With WC, we obtain for Ag2I6Pd [P-31m, No. 162] (remark: doubtful: it includes the strain energy of another functional's geometry) a formation energy from the elements of -0.30 eV/atom. With mBEEF, we obtain for ordered SrGa0.5Al3.5 [P-4m2, No. 115] a density of states N(E) averaged over approximately E_F ± 0.2 eV of 0.190 states/eV per atom. With PET-OMat-S (machine-learned potential), we obtain for CdGa6Hf3Zn2 [C2/m, No. 12] a modulus of rigidity (Hill average) of 48.15 GPa, a Young's modulus (Voigt–Reuss–Hill average) of 123.5 GPa, a highest phonon frequency at q = 0 for the cell used in the calculation of 201.8 1/cm, a ΔE_mix vs. P4/mmm HfZnGa2 and P4/mmm HfCdGa2 of 8.073 meV/atom, a VRH Poisson's ratio of 0.282 and a longitudinal wave speed c_L in a polycrystal of 4.075 km/s. With GGA-PBEsol, we obtain for CuZn2Ga [P63/mmc] a volume per atom of 14.3 Å^3/atom. Calculations on S4Se2Sn3 [C2/m, No. 12] (uniaxially strained by -1.5% along [010]) with PET-MAD-S 1.6+D3(BJ) (machine-learned potential) yield a volume per atom of 23.9 Å^3/atom. With r2SCAN meta-GGA, we obtain for MnRh [Pm-3m, No. 221] (+0.8% isotropic strain within the (110) plane) a magnetic moment of 2.08 μ_B/atom. With PET-OMat-S (machine-learned potential), we obtain for ordered Mg0.4Cd0.6S0.6Te0.4 [R3m, No. 160] a volume per atom of 29.0 Å^3/atom. With HSE06 hybrid DFT, we obtain for Tl3AsSe3 [R3m] (remark: without LO-TO splitting) a highest optical phonon frequency at Γ of 249 1/cm. With PET-OMat-S (machine-learned potential), we obtain for In4N3Sb [Pm, No. 6] (remark: without LO-TO splitting) a highest optical phonon frequency at Γ of 491 1/cm. Calculations on RbKCa2P2 [P4mm] (on the lattice of RbKCa2As2) with GGA-PBEsol yield a calculated energy band gap of 1.36 eV. With PBEsol+SOC, we obtain for GeInSb2 [R-3m, No. 166] (in the unit cell of InSnSb2) a density of states N(E) averaged over approximately E_F ± 0.2 eV of 0.586 states/eV per atom and a ⟨v_F⟩ of 8.927 10⁵ m/s. Calculations on RuAl2 [Fddd] with HSE06 hybrid DFT yield a calculated direct gap E_g,dir of 1.738 eV. Calculations on CrPt5 [P4/mmm, No. 123] with HSE06 hybrid DFT yield a density of states N(E) averaged over approximately E_F ± 0.4 eV of 0.627 states/eV per atom, a spin polarisation of the electronic states near the Fermi level of 43.66 % and a maximum site-projected spin moment of 3.292 Bohr magnetons. Calculations on WRu5 [P-62m] with GGA-PBEsol yield a lowest optical-branch frequency at the BZ center (negative for an imaginary mode) of 144.0 1/cm, a ρ_ph(300 K) in the ab plane of 14.35 μΩ-cm, a 300 K lattice-scattering resistivity along c of 16.33 μΩ-cm, an e-ph coupling constant of 0.417 and an electron mean free path at 300 K of 6.309 nm. Calculations on ordered In0.6Ga0.4As0.8Sb0.2 [R3m, No. 160] (-1% isotropic strain within the (0001) plane) with r2SCAN meta-GGA (remark: without LO-TO splitting) yield a highest optical phonon frequency at Γ of 252 1/cm. With mBEEF, we obtain for LaRu2Ge2 [I4/mmm] (remark: doubtful: it includes the strain energy of another functional's geometry) a formation energy from the elements of -0.78 eV/atom. Calculations on AgMg6Zn [I4/mmm, No. 139] with BLYP yield a density of states N(E) averaged over approximately E_F ± 0.2 eV of 0.386 states/eV per atom. Calculations on BaGaKO3 [C2/m, No. 12] with r2SCAN meta-GGA yield a calculated energy band gap of 2.78 eV. With vdW-DF-cx, we obtain for FeMn3Ni2 [P4/mmm, No. 123] (remark: doubtful: the cells may be in different spin or electronic states, so their differences needn't come from the stated change) a density of states N(E) averaged over approximately E_F ± 0.2 eV of 0.921 states/eV per atom, a spin polarisation of the electronic states near the Fermi level of -20.27 % and a maximum site-projected spin moment of 3.450 Bohr magnetons. With GGA-PBEsol, we obtain for Hf2InC [R3m] a formation energy from the elements of -0.75 eV/atom. Calculations on ordered Al0.75Ga0.25P0.5Sb0.5 [C2, No. 5] with MS2 (remark: doubtful: it includes the strain energy of another functional's geometry) yield a ΔE_mix vs. I-42d Al2PSb and I-42d Ga2PSb of 1.738 meV/atom. Calculations on BaRhZn2 [R-3m, No. 166] with r2SCAN meta-GGA yield a lowest optical-branch frequency at the BZ center (negative for an imaginary mode) of 51.82 1/cm. Calculations on As2NbZr [P-6m2, No. 187] with r2SCAN meta-GGA yield a volume per atom of 19.3 Å^3/atom. With HSE06+D3(BJ), we obtain for AlSe [R3m] (remark: doubtful: it includes the strain energy of another functional's geometry) a formation energy from the elements of -0.79 eV/atom.